Simulation summary

Calculations on a sheet of BiSb5Te9 with MS2 yield a CBM depth below vacuum of 4.45 eV. With DFT-PBE, we obtain for a sheet of Hf2TiSe6 a CBM depth below vacuum of 5.17 eV. With DFT-HSE06, we obtain for a sheet of SnPtSe4 (with the lattice vectors of SnPtS4) a CBM depth below vacuum of 4.48 eV. With DFT-PBE, we obtain for a sheet of gold(I) chloride (both in-plane lattice constants changed by +0.5%) a CBM depth below vacuum of 3.56 eV. With PW91, we obtain for a sheet of HfZrS4 a CBM depth below vacuum of 5.29 eV. Calculations on a sheet of boron arsenide with PBEsol+D3(BJ) yield a CBM depth below vacuum of 4.22 eV. With DFT-r2SCAN, we obtain for a sheet of ZrSeTe (remark: doubtful) a CBM depth below vacuum of 5.19 eV. Calculations on a sheet of manganese(II) iodide with DFT-HSE06 yield a CBM depth below vacuum of 2.98 eV.